trigonal Sc3BSe6 (space group P31m) was studied in r2SCAN+rVV10, where its density ρ equals 4.55 g cm⁻³, its formation energy with respect to competing phases equals 126 meV atom⁻¹ and its cohesion energy equals 4.92 eV atom⁻¹.
monoclinic Mn20Li7O40 (space group Cm) was studied in r2SCAN+U, where its computed E_g (Li fully extracted) equals 2.26 eV.
NbS4 (space group P-1) was studied in r2SCAN+rVV10, where its computed VBM–CBM gap equals 0.98 eV.
The (001) surface of Ni4Pd (space group Cm) was studied in r2SCAN+rVV10, where its E_surf equals 2.22 J m-2.
The (01-12) surface of ScZrO3 (space group R32) was studied in r2SCAN, where its E_vac − E_F equals 1.62 eV.
Within r2SCAN+U, monoclinic MoMn2F7 (space group Cc) is found to have a computed VBM–CBM gap of 2.83 eV.
Within r2SCAN+U, monoclinic Cr2Al2FeCu5O10 (space group C2/m) is found to have an average volume per atom of 10.6 Å^3/atom.
monoclinic Ge2TaO6 (space group Pc) was studied in r2SCAN, where its density ρ equals 5.40 g cm⁻³, its formation energy with respect to competing phases equals 881 meV atom⁻¹ and its cohesion energy equals 5.02 eV atom⁻¹.